DFT results

ωB97M-V//ωB97X-D3(BJ) gives gaseous CoCp(CO)(thf) (name: carbonyl(cyclopentadienyl)(tetrahydrofuran)cobalt) (remark: a ground state's spin is unsure) a 2S+1 (ground state) of 3.
ωB97M-V//ωB97X-D3(BJ) gives gaseous Mo(SiH2I)I3 a multiplicity of the electronic ground state of 3.